First-principles data

Calculations on the band of the rock of CH3 bonded to Si (the lower in wavenumber of 2 such; one mode per cell) at the reacting site after the step O-H* + SiMe2(NMe2)2 → O-SiMe2(NMe2)* + HNMe2 on α-cristobalite SiO2(101) with 4.9 single silanols per nm² (1.6 nm² cell) with rev-vdW-DF2 (remark: such values missed their lab check in r2SCAN+rVV10; the product may have lower forms) yield a harmonic wavenumber of 730 cm-1.
Calculations on the band of the symmetric C-H stretch of CH3 bonded to Si (3 modes per cell) at the reacting site after the step N-H* + SiMe3(NMe2) → N-SiMe3* + HNMe2 on NH₂/H-terminated AlN(101̄0) (one NH₂ on each surface Al, one H on each surface N) (slab model with a cell area of 0.9 nm²) with PBEsol (remark: the product may have lower forms) yield a harmonic wavenumber (intensity-weighted mean) of 2940 cm-1.
With r2SCAN+rVV10, we obtain for the band of the Ge-H stretch of GeH bonded to two Si (one mode per cell) at the reacting site after the step H* + H* → H2(g) (with both atoms from the first of two neighbouring top atoms that aren't dimerised (SiH-H and GeH-H); each site atom also has an outer H) on Si(001)-(2×1) surface covered with adsorbed hydrogen (slab model with a cell area of 2.4 nm²) (remark: the product may have lower forms) a harmonic wavenumber of 2062 cm-1, an anharmonic wavenumber (Morse estimate) of 1982 cm-1 and a harmonic wavenumber with D in place of H of 1468 cm-1.
With r2SCAN, we obtain for Si-site Mg (MgSi) in β-trisilicon tetranitride (space group P6₃/m, no. 176) (charge -2, Cs symmetry, local vibrational mode: the 3rd highest of 3, mostly of atoms other than the defect's Mg) (remark: may lie within the host's longitudinal optical band) a harmonic wavenumber of 1187 cm-1 and a harmonic wavenumber (¹⁵N in place of ¹⁴N at an N 1.94 Å from the defect's Mg) of 1159 cm-1.
With r2SCAN+rVV10, we obtain for the band of the Si-C stretch of CH3 bonded to Si (mixed with the rock of CH3 bonded to Si; 2 modes per cell) at the reacting site after the step O-H* + SiMe2(NMe2)2 → O-SiMe2(NMe2)* + HNMe2 on hydroxylated (1̄11) surface of monoclinic HfO₂ with 2.3 terminal OH/nm² and 2.3 bridging OH/nm² (slab model with a cell area of 1.3 nm²) (remark: such values missed their lab check in r2SCAN+rVV10; the product may have lower forms) a harmonic wavenumber (intensity-weighted mean) of 686 cm-1 and a harmonic wavenumber with D in place of H of 582 cm-1.
With PBEsol, we obtain for the band of the O-H stretch of hydrogen-bonded OH bonded to two Al and Hf (one mode per cell) at the reacting site after the step O-H* + Hf(OMe)4 → O-Hf(OMe)3* + MeOH on α-Al₂O₃(0001) (hydroxylated, bridging OH: 15.3 nm⁻²) (slab model with a cell area of 1.4 nm²) (remark: such values missed their lab check in r2SCAN+rVV10; the product may have lower forms) a harmonic wavenumber of 3449 cm-1.